ZB gallium arsenide, interstitial As (As_i), charge 0, spin 1/2, about Cs symmetry, nucleus: As with 1 As at 2.38 Å and 3 Ga at 2.38 to 2.59 Å, part of the defect, 2.38 Å from the atom with the most spin; PBEsol on HSE06 geometries (remark: the isotropic part lacks core polarization; in a test radical the isotropic part was over 25% off the all-electron value); isotropic ⁷⁵As hyperfine coupling a: -12.8 MHz; axial ⁷⁵As hyperfine coupling b (A∥ = a + 2b): 75.9 MHz